Computed values

According to DFT-HSE06, CrAuTe4 (space group P2/m) (remark: not the ground state) has a largest spin moment on one atom of 3.396 μB.